Formula; Symmetry; Case; Functional; Electron affinity [eV]
CsHO; Pnma, #62; (100)-oriented surface, slab thickness = 6.6 Å; PBEsol; 0.83
GaAl4As3Sb2; I-4m2, #119; (100)-oriented surface, slab thickness = 6.2 Å; HSE06; 4.81